| Formula | Symmetry | Method | Average nearest-neighbor distance at the 6-coordinate Zr site [Å] |
|---|---|---|---|
| ZrSnSe$_{4}$ | #10 | rev-vdW-DF2 | 2.710 |
| HfZr$_{3}$O$_{8}$ | #12 | GGA-PBE | 2.111 |
| AgCrZrS$_{4}$ | #10 | GGA-PBEsol | 2.530 |
| Ge1 N4 Si1 Zr1 | No. 8 | GGA-PBEsol | 2.162 |
| HfZrO$_{4}$ | #12 | GGA-PBE | 2.107 |